First-principles data

Q: What does r²SCAN+rVV10 give for the etch step (*C)3Si(OH) + H2O(g) → (*C)2Si(OH)2 + *CH (H2O breaking the Si-C back bond) on 4H-SiC(0001) with a monolayer of OH (one on each top-layer Si) (0.98 nm² cell) (remark: on the hexagonally stacked one of this polytype's two terraces; the saddle covers only a later part of the step)?
A: The theoretical gap of the thin slab with its surface states (at the transition state) is 2.57 eV.

Task: estimate the HSE result for a Si vacancy near the interface of SiO2 on Si(001) (model 3) (4.8 Å into the Si from interface 2, at a site bonded to 4 Si) (remark: one site in one model).
Answer: net spin moment (charge state +2) 0.00 μB and shortest distance across the vacancy, Si-Si (charge state +2) 2.78 Å

Q: What does a collision-limit estimate on ωB97M-V//PBE0-D3(BJ) give for the gas-phase reaction Te(tBu)2 → Te(tBu) + tBu (remark: not checked against measurements; spin-orbit coupling is treated only roughly)?
A: The log10 of an upper bound on the high-pressure rate constant in s⁻¹ (200 °C) is -0.3, the log10 of an upper bound on the high-pressure rate constant in s⁻¹ (300 °C) is 3.3 and the log10 of an upper bound on the high-pressure rate constant in s⁻¹ (400 °C) is 5.8.

Q: What does ωB97M-V//ωB97X-D3(BJ) give for gaseous GaMe2(NMe2) (name: (dimethylamido)dimethylgallium)?
A: The change in the cation's energy on relaxing from the neutral's geometry is -0.44 eV.

Task: estimate the B3LYP-D4/C-PCM result for the second transition state in the aqueous cleavage of the Si-O bond of SiF3-OSiH3 (a cluster model of SiO2) by HF2⁻ with NH4⁺ (3 further explicit waters, etchant at 1 mol/L, its parts already together, associative path; at this point: Si-F forms and 3 H transfers).
Answer: Si-O distance (bond to the leaving group) 1.691 Å, magnitude of the imaginary frequency 67 cm-1, Si-F distance (forming bond) 2.535 Å and angle between the forming bond and the bond to the leaving group 80 degrees

Task: estimate the r²SCAN+rVV10//rev-vdW-DF2 result for an adlayer of CHC on Ru(10-15) (1.35 nm² cell) (remark: at best metastable in rev-vdW-DF2; a forced packing, past saturation).
Answer: mean formation energy per adsorbate (11.8 per nm², against CH4(g) and H2(g)) 2.98 eV

Task: estimate the HSE06 on r²SCAN geometries result for an O atom (bonded to 1 In, 1 Ga and 2 Zn; to 1 Ga and 2 Zn without the defect; 3.12 Å from the defect) at interstitial H (charge -1; as a hydroxyl; nearest metals Ga at 2.4 Å, In at 2.6 Å, In at 2.6 Å, Zn at 3.0 Å and Ga at 3.2 Å) in amorphous InGaZnO4 quenched at 270 K/ps (remark: such values missed their lab check; a learned potential made the glass; it may ionize in a larger cell; metals trap two of the electrons, and in HSE06 such forms are almost never as stable as charge +1; includes a lasting rearrangement of the glass).
Answer: quadrupole coupling C_Q of ¹⁷O -3.88 MHz

Q: What does ωB97M-V//ωB97X-D3(BJ) give for gaseous TiEtCl2 (name: dichloro(ethyl)titanium)?
A: The Ti 3d share of the orbital emptied by vertical ionization is 81 %, the Ti 4s share of the orbital emptied by vertical ionization is 8 %, the share of the orbital emptied by vertical ionization that lies outside the free atoms' occupied shells is 5 % and the root-mean-square radius of the orbital emptied by vertical ionization is 1.2 Å.

Q: What does BEEF-vdW on rescaled rev-vdW-DF2 geometries give for one S atom filling a single Co vacancy 3.0 Å beneath the Co/Si-terminated (100) facet of CoSi (S relaxes off the site) (remark: the same calculation in rev-vdW-DF2 missed its lab check on pure metals)?
A: The segregation energy (from the like site 4.3 Å deep, negative if this site is favored) is -0.92 eV.

Task: estimate the HSE result for F adatom on freestanding monolayer 1T-HfSe2 (remark: a shallow level, mostly set by the cell's size; depends on the cell's size; such values missed their lab check).
Answer: transition level above valence band (0/-1) 0.21 eV, transition level below conduction band (0/-1) 1.15 eV and transition level relative to the vacuum level (0/-1) -5.92 eV

Q: What does a collision-limit estimate on ωB97M(2)//PBE0-D3(BJ) give for the gas-phase reaction CrO2(NEt2)2 → CrO2(NEt2) + NEt2 (remark: not checked against measurements; far from the other functionals)?
A: The log10 of an upper bound on the high-pressure rate constant in s⁻¹ (200 °C) is -10.9, the log10 of an upper bound on the high-pressure rate constant in s⁻¹ (300 °C) is -5.4 and the log10 of an upper bound on the high-pressure rate constant in s⁻¹ (400 °C) is -1.5.

Task: estimate the HSE result for Y at the La position (YLa) in A-La2O3 (in its lowest form at each charge) (remark: the supercell may bias an open shell's anisotropy; not checked against measurements).
Answer: change in formation energy at a hydrostatic volume change of -1.5% (charge -1, Fermi level at the valence band top) -43 meV, change in formation energy at a hydrostatic volume change of +1.5% (charge -1, Fermi level at the valence band top) 30 meV, change in formation energy at -2% biaxial strain in the (001) plane (charge -1, Fermi level at the valence band top) -67 meV, change in formation energy at +2% biaxial strain in the (001) plane (charge -1, Fermi level at the valence band top) -85 meV, change in formation energy at -1% strain under uniaxial stress along [100] in the most favourable orientation (charge -1, Fermi level at the valence band top) -48 meV and change in formation energy at +1% strain under uniaxial stress along [100] in the most favourable orientation (charge -1, Fermi level at the valence band top) -32 meV

Task: estimate the DD-PBE0 on HSE06 geometries result for the Sn–vacancy complex (SnHf–VO) in monoclinic HfO2 (No. 14) (charge -1, spin 1/2, on the O site with 3 Hf at a mean 2.08 Å, about C1 symmetry, nucleus: Hf with 6 O at 2.03 to 2.19 Å, 3.4 Å from the atom with the most spin).
Answer: net spin on the atom (in its Voronoi cell) 0.100 electrons

Task: estimate the r²SCAN+rVV10//rev-vdW-DF2 result for the reaction SiH2I2* → SiH2I* + I* on Si-terminated NbSi2(10-12) (remark: the same calculation in rev-vdW-DF2 missed its lab check; it probably has a faster way to split).
Answer: energy of the transition state relative to the gas-phase reactant -1.60 eV

Q: What does GGA-PBEsol give for Cr on Al's site in wurtzite AlN (P63mc) (charge +1, 2 unpaired electrons)?
A: The distance from Cr to N (the 3 nearest N) is 1.86 Å, the stretching force constant between Cr and N (the 3 nearest N) is 11.2 eV/Å², the distance from Cr to N (the 4th nearest N) is 1.88 Å and the stretching force constant between Cr and N (the 4th nearest N) is 9.5 eV/Å².

Task: estimate the r²SCAN+SOC + Boltzmann transport with a constant mean free path result for Y2ReC2 (Pnma) (r2SCAN structure, axes b < a < c) (remark: not checked against measurements).
Answer: transverse orbital magnetoresistance Δρ/ρ (averaged over three axes, with field times mean free path at 100 T nm) 2.2 %, transverse orbital magnetoresistance Δρ/ρ (averaged over three axes, with field times mean free path at 1000 T nm) 47 %, longitudinal orbital magnetoresistance Δρ/ρ (averaged over three axes, with field times mean free path at 100 T nm) 0.60 % and longitudinal orbital magnetoresistance Δρ/ρ (averaged over three axes, with field times mean free path at 1000 T nm) 13 %

Task: estimate the r²SCAN result for P at the Rh(111)/TaN(0001) coincidence interface with Ta-terminated WC-type TaN (one solute atom per 1.00 nm², matched at 16:13 surface cells, rotated by 13.9°, TaN strained by 1.5% and 1.5%) (remark: this method missed its lab check; an idealized interface, with no sites tried inside the TaN; the host has moments that may be an artifact; the conductor would break within itself first).
Answer: Rice-Wang change in the work of separation per solute atom (negative if embrittling) (solute on the Rh fracture surface) -1.17 eV and change in the work of separation per area (solute on the Rh fracture surface) -0.19 J/m²

Task: estimate the PBEsol on r²SCAN geometries result for substitutional Hf on the Ru site in amorphous Ru50Ta50 (mean over sites) (remark: not checked against measurements; a learned potential made the glass; only 2 sites gave a value).
Answer: substitution energy (against bulk Hf and bulk Ru) 0.55 eV

Q: What does ωB97M-V//PBE0-D3(BJ) give for the gas-phase reaction NbF4(OtBu) → NbF4 + OtBu (remark: not checked against measurements)?
A: The bond dissociation enthalpy at 298 K is 389.5 kJ/mol, the Gibbs energy of reaction at 298 K and 1 bar is 336 kJ/mol, the Gibbs energy of reaction at 500 K and 1 bar is 297 kJ/mol and the Gibbs energy of reaction at 700 K and 1 bar is 258 kJ/mol.

Task: estimate the r²SCAN result for an O atom (bonded to 1 In and 2 Ga; 2.89 Å from the defect) at an O vacancy holding one H (charge -1; as H on metal; the missing O was bonded to 2 In and 2 Ga; nearest metals Ga at 1.9 Å, Ga at 2.4 Å, In at 2.5 Å, In at 2.6 Å and In at 2.7 Å) in amorphous In-Ga-O with In:Ga = 1:2 (remark: such values missed their lab check; a learned potential made the glass; metals trap two of the electrons, and in HSE06 such forms are almost never as stable as charge +1).
Answer: quadrupole coupling C_Q of ¹⁷O 5.70 MHz and field-gradient asymmetry η 0.21

Q: What does scalar-relativistic MP2 give for an isolated pair of neutral P and Sc atoms (lowest electronic state found, head-on collision, by centre-of-mass energy) (remark: not checked against measurements; less sure, as one determinant describes the pair poorly)?
A: The distance of closest approach (at 3000 eV) is 0.2879 Å.

Task: estimate the BEEF-vdW on rescaled rev-vdW-DF2 geometries result for Ge in place of one Ir atom 1.8 Å below the Ir(100) surface (remark: the same calculation in rev-vdW-DF2 missed its lab check on pure metals; the real surface reconstructs, unlike this one; metastable, as the impurity lies over 1 eV lower away from the site).
Answer: substitution energy (Ge taken from solid Ge, Ir returned to solid Ir) 0.38 eV and segregation energy (from the like site 3.8 Å deep, negative if this site is favored) -0.14 eV

Q: What does r²SCAN give for interstitial Y (Y(i)) in diamond cubic Si (in its lowest form at each charge) (remark: the spin is unsure)?
A: The relaxation volume (charge 0) is 21.0 Å³, the slope of the formation energy with tensile biaxial strain in the (001) plane (charge 0) is -161 meV/% and the slope of the formation energy with tensile strain under uniaxial stress along [110] (charge 0) is -75 meV/%.

Q: What does r²SCAN give for Nb at the Ge position (NbGe) in rutile GeO2 (charge +1)?
A: The Bader charge of O (mean over 6 atoms 2.0 Å from the defect's centre) is -1.25 e, the Bader charge of Ge (mean over 2 atoms 2.9 Å from the defect's centre) is 2.59 e, the Bader charge of O (mean over 4 atoms 3.3 Å from the defect's centre) is -1.29 e and the Bader charge of O (mean over 3 atoms 3.4 Å from the defect's centre) is -1.29 e.